AuPdPt₂Mg₄ (R3̄m), neutral Au monovacancy, 32 atoms/cell by HSE06 -> mean density of states in a window of roughly ±0.4 eV centred on E_F 0.279 states/eV per atom
Al₄Ir₃Ru₃Ti₂ (Imm2), Fe dopant on an Ir site (next to 6 Al, 4 Ir, 2 Ru and 2 Ti), 1 in every 6 substituted by r2SCAN+rVV10 -> mean density of states in a window of roughly ±0.4 eV centred on E_F 0.347 states/eV per atom
PdFe₄Hf (F4̄3m), neutral Hf on the Fe site, 24 atoms/cell by r2SCAN+rVV10 -> mean density of states in a window of roughly ±0.4 eV centred on E_F 0.711 states/eV per atom, spin polarization near the Fermi level -44.68 %, net magnetic moment of the simulation cell (spin only) 33.91 μB, maximum site-projected spin moment 2.641 μB
AuLaAs (P6₃/mmc), Sn dopant on an As site, 1 in every 8 substituted by PBEsol -> mean density of states in a window of roughly ±0.4 eV centred on E_F 0.667 states/eV per atom
CaCu2AlS4 (I-42m), neutral S-on-Al antisite, 32-atom cell by r2SCAN+D3(BJ)-ATM -> mean density of states in a window of roughly ±0.4 eV centred on E_F 0.291 states/eV per atom
Ba2Pd4InSn3 (P-4m2), neutral In-on-Pd antisite (site 3 of 3), 30-atom cell by HSE06 -> mean density of states in a window of roughly ±0.4 eV centred on E_F 0.456 states/eV per atom
TaYN₂ (Pnma), La dopant on an Y site, 1 in every 8 substituted by PBEsol -> mean density of states in a window of roughly ±0.4 eV centred on E_F 0.255 states/eV per atom
Au3Ag2In3 (C2/m) by r2SCAN -> mean density of states in a window of roughly ±0.4 eV centred on E_F 0.291 states/eV per atom
ordered WGe₀.₂Si₁.₈ (I4mm), Ti dopant on a W site (site 3 of 5), 20% Ti doping by v2-sregTM -> mean density of states in a window of roughly ±0.4 eV centred on E_F 0.213 states/eV per atom
In2AlF6 (C2/m), O substituting for F (2-fold site), 4.17% O by r2SCAN -> mean density of states in a window of roughly ±0.4 eV centred on E_F 0.022 states/eV per atom
Ga₃Zn₄Sr₂Ge (C222), In dopant on a Ga site (4-fold site), 1 in every 9 substituted by BEEF-vdW -> mean density of states in a window of roughly ±0.4 eV centred on E_F 0.360 states/eV per atom
NiNbSi₂ (P4/nmm), neutral Si monovacancy (4-fold site), 32 atoms/cell by OFR2 -> mean density of states in a window of roughly ±0.4 eV centred on E_F 0.584 states/eV per atom, net magnetic moment of the simulation cell (spin only) 0.005 μB, maximum site-projected spin moment 0.001 μB
CoInF₆ (R3̄), Pb dopant on an In site, 1 in every 4 substituted by LDA -> mean density of states in a window of roughly ±0.4 eV centred on E_F 0.558 states/eV per atom, spin polarization near the Fermi level -75.94 %, net magnetic moment of the simulation cell (spin only) 14.98 μB, maximum site-projected spin moment 3.018 μB
Ga₇InN₇As (Pm) by PBEsol -> mean density of states in a window of roughly ±0.4 eV centred on E_F 0.074 states/eV per atom
hexagonal Laves phase Ir₂Mg, neutral Mg on the Ir site (6-fold site), 36 atoms/cell by optPBE-vdW -> mean density of states in a window of roughly ±0.4 eV centred on E_F 0.712 states/eV per atom
Nb₂₅La₂C₂₇ (I4/mmm), intermediate pair configuration by HSE06 -> mean density of states in a window of roughly ±0.4 eV centred on E_F 0.302 states/eV per atom